Calculated properties

crystal & space group & case & theory & result \\
\hline
orthorhombic HfTiPd$_{2}$W$_{2}$ & Imm2, no. 44 & +2.25% uniaxial strain along [010] & mBEEF & mean density of states in a window of roughly ±0.2 eV centred on E$_{F}$ 1.049 states/eV per atom; strain energy 7.054 meV/atom; longitudinal stress in uniaxial tension (+) or compression (−) 5.463 GPa \\
orthorhombic TiW & Amm2, no. 38 & - & EAM (force field) & average volume per atom 16.8 A^3/atom \\
Ca3PbF8 & Pm-3m & - & HSE06 & calculated minimum direct energy gap 7.092 eV \\
Tl2Pb2S3 & C2/m & - & rVV10 & incompressibility 28 GPa \\
tetragonal HfPtPdCu & I$\bar{4}$m2, no. 119 & - & PET-OMAD-S (machine-learned potential) & average volume per atom 15.1 A^3/atom \\
ScPtCu & I4mm & - & TM & mean density of states in a window of roughly ±0.2 eV centred on E$_{F}$ 0.546 states/eV per atom; Fermi velocity averaged over the Fermi surface 4.263 10⁵ m/s \\
orthorhombic Nb$_{4}$CN$_{3}$ & Amm2, no. 38 & - & PBEsol & Debye temperature from elastic constants 739.5 K \\
monoclinic CaCu$_{2}$Sn$_{2}$ & C2/m, no. 12 & - & AM05 & average volume per atom 20.9 A^3/atom \\